First-principles data

Compound & System & Method & Remark & Mean bond length of Zn [Å] & Shortest bond of Zn [Å] & Effective coordination number of Zn & Largest displacement of Zn from its ideal site [Å] & Largest displacement of O from its ideal site [Å] \\
\hline
8-formula-unit BaTiO$_3$ perovskite supercell with 1 Zn substituted for Ti and 2 La for Ba & most stable of the configurations tested, unstressed, monoclinic Cm & r2SCAN+rVV10 & not checked against measurements & 2.097 & 2.079 & 6 & 0.09 & 0.16 \\